* SnS2 on SnSe2: r2SCAN+rVV10 interlayer binding energy 12.2 meV Å⁻², d_int 3.47 angstrom, dipole-induced potential step at the interface 0.000479 eV
* fluorite-type DyH₂(111)/X₁-La₂SiO₅(101̄) stack: r2SCAN+rVV10 with HSE06 band edges (remark: this method failed a lab check: a barrier's change between two metals on one substrate; 4f levels left out) n-type SBH 1.34 eV, p-type SBH 4.90 eV
* cubic CaS(100)/orthorhombic Sb₂S₃(100): r2SCAN+rVV10 with HSE06 band edges VBO (film − the substrate) 0.267 eV, CBO (film − the substrate) 1.88 eV
* trigonal MgCl₂(0001)/cubic HfO₂(111), coincidence cell 2: r2SCAN+rVV10 with HSE06 band edges VBO (film − the substrate) -1.18 eV, CBO (film − the substrate) 0.391 eV
* Cu alloyed with Br (T = 600 K): r2SCAN Gibbs free energy of grain boundary segregation -1.12 eV, strongest segregation energy -1.35 eV, excess volume per solute atom 11.8 Å^3
* trigonal Ho₂O₂Se(0001) with a cubic CaF₂(111) overlayer: r2SCAN+rVV10 work of separation (WoS) 1.67 J/m², minimum interfacial distance 2.26 angstrom, interfacial dipole shift -0.117 eV
* LaInO₃(001) covered by Os(0001): r2SCAN+rVV10 with HSE06 band edges n-type SBH 1.55 eV
* interface of AlGaN (Al content 18.75%) with AlGaN (Al content 75%) on Al₀.₁₈₇₅Ga₀.₈₁₂₅N(0001): HSE06+SOC CBO (second layer − the first layer) 0.697 eV, theoretical bandgap of the first layer 3.60 eV, theoretical bandgap of the second layer 4.64 eV
* Pm-3m TmMg(110) on Fm-3m CdF2(110): r2SCAN+rVV10 with HSE06 band edges (remark: this method failed a lab check: a barrier's change between two metals on one substrate; 4f levels left out) n-type SBH -0.0986 eV, p-type SBH 5.32 eV
* InGaP₂(110) contacted by Sc: r2SCAN interfacial energy -4.65 J/m²
* cubic ZnS(110)/rhombohedral LaAlO₃(101̄4): r2SCAN+rVV10 with HSE06 band edges VBO (film − the substrate) 1.94 eV, CBO (film − the substrate) 0.103 eV
* orthorhombic AgCuS(110) with an orthorhombic Co₂Si(101) overlayer: r2SCAN+rVV10 (remark: this method failed a lab check: work of separation) work of separation (WoS) 2.10 J/m²
* Fm-3m CaSe(100) on P63mc BeO(10-10): r2SCAN+rVV10 work of separation (WoS) 1.27 J/m², minimum interfacial distance 2.35 angstrom, interfacial dipole shift -0.534 eV
* CdIn₃GeN₅ in P2₁: HSE06 theoretical smallest direct gap 1.19 eV, theoretical band gap including spin-orbit coupling 1.19 eV
* 2D heterostructure WSeS/PtTeS: r2SCAN+rVV10 with HSE06 band edges CBO (top layer − the bottom layer) 1.19 eV
* Nb₃SnP₂ in P6̄m2: r2SCAN ρ 7.29 g/cc, decomposition energy ΔE_d (compound minus competing phases) 109 meV/atom, E_coh 5.62 eV atom⁻¹, electronic DOS g(E_F) 0.47 per eV per atom
* Pnma YAlO3(100) on Fd-3m La2Zr2O7(110), fit 2: r2SCAN+rVV10 work of separation (WoS) 1.25 J/m², minimum interfacial distance 1.94 angstrom, interfacial dipole shift 0.499 eV
* chalcopyrite AgGaTe₂(101)/cubic CdTe(110): r2SCAN+rVV10 with HSE06 band edges VBO (film − the substrate) 0.259 eV, CBO (film − the substrate) 0.0263 eV
* P63/mmc NiAs(10-11) on P63mc AlN(10-10), fit 2: r2SCAN+rVV10 minimum interfacial distance 1.94 angstrom, interfacial dipole shift 0.495 eV
* orthorhombic CrSBr(001) with a TiO₂(100) (P4₂/mnm) overlayer, coincidence cell 2: r2SCAN+rVV10 work of separation (WoS) 0.251 J/m², minimum interfacial distance 3.12 angstrom, interfacial dipole shift 0.398 eV
* D03 Fe₃Si(110) with a L12 CuAu₃(110) overlayer: r2SCAN+rVV10 work of separation (WoS) 3.03 J/m², minimum interfacial distance 2.58 angstrom, Φ(film) − Φ(substrate) 0.303 eV
* hexagonal AlN(112̄0) with a tetragonal TiH₂(101) overlayer: r2SCAN+rVV10 (remark: this method failed a lab check: work of separation) work of separation (WoS) 1.58 J/m²
* fcc Pd(111)/chalcopyrite CuAlTe₂(110) stack: r2SCAN+rVV10 with HSE06 band edges (remark: this method failed a lab check: a barrier's change between two metals on one substrate) n-type SBH 1.31 eV, p-type SBH 0.804 eV
* tetragonal zirconia-structured ZrO₂(001) covered by Cr(110): r2SCAN+rVV10 metal–substrate distance 1.63 angstrom